Simulation summary

a mean-field microkinetic model on rev-vdW-DF2 (worse than guessing on published processes) predicts that thermal ALD of Ti5Si3 on Si/Ti-terminated Ti5Si3(0001) from TiCpCl3, then Si2H6 (doses: 10 Pa for 2 s then 100 Pa for 10 s, with 5 s purges) (remark: this model missed its lab check; the model has no sink for the precursor's carbon, so any that stays limits growth; no growth of Ti5Si3; that may be false, as this functional puts deposition too far uphill) has a net Si growth per cycle (100 °C) of 0.00 atoms/nm² and a net Ti growth per cycle (100 °C) of 0.00 atoms/nm².
a mean-field microkinetic model on RPBE//rev-vdW-DF2 (worse than guessing on published processes) gives thermal ALD of TiSi on Si-terminated TiSi(210) (axes b < c < a) from Ti(N(CH3)2)3Cp, then Si3H8 (doses: 10 Pa for 2 s then 100 Pa for 10 s, with 5 s purges) (remark: this model missed its lab check; the model has no sink for the precursor's carbon, so any that stays limits growth; no growth of TiSi; that may be false, as this functional puts deposition too far uphill) a net Si growth per cycle (400 °C) of 0.00 atoms/nm² and a net Ti growth per cycle (400 °C) of 0.00 atoms/nm².
a mean-field microkinetic model on rev-vdW-DF2 (worse than guessing on published processes) gives thermal ALD of TiSi2 on Si-terminated C49-TiSi2(021) (axes a < c < b) from TiCpCl3, then SiH4 (doses: 10 Pa for 2 s then 100 Pa for 10 s, with 5 s purges) (remark: this model missed its lab check; the model has no sink for the precursor's carbon, so any that stays limits growth; no growth of TiSi2, with solid SiC favoured; that may be false, as this functional puts deposition too far uphill) a net Si growth per cycle (400 °C) of 0.00 atoms/nm² and a net Ti growth per cycle (400 °C) of 0.00 atoms/nm².
a mean-field microkinetic model on rev-vdW-DF2 (worse than guessing on published processes) gives thermal ALD of ZrSi2 on Si-terminated ZrSi2(021) (axes c < a < b) from ZrCp2Cl2, then SiHCl3, then H2 (doses: 10 Pa for 2 s then 100 Pa for 10 s then 100 Pa for 10 s, with 5 s purges) (remark: this model missed its lab check; the model has no sink for the precursor's carbon, so any that stays limits growth; some by-products' volatility is assumed; no growth of ZrSi2, with solid C favoured; that may be false, as this functional puts deposition too far uphill) a net Si growth per cycle (200 °C) of -0.12 atoms/nm² and a net Zr growth per cycle (200 °C) of -0.060 atoms/nm².
a mean-field microkinetic model on r2SCAN+rVV10//rev-vdW-DF2 (worse than guessing on published processes) predicts that thermal ALD of IrSi on Si-terminated IrSi(011) (axes b < a < c) from Ir(Me-amd)(CO)2, then SiHCl3, then H2 (doses: 10 Pa for 2 s then 100 Pa for 10 s then 100 Pa for 10 s, with 5 s purges, Me-amd: N,N'-dimethylacetamidinate) (remark: this model missed its lab check; growth from the precursor alone may be false; the precursor already loosens a ligand as it lands; the model has no sink for the precursor's carbon, so any that stays limits growth; no growth of IrSi; that may be false, as this functional puts deposition too far uphill) has a net Si growth per cycle (200 °C) of 0.00 atoms/nm².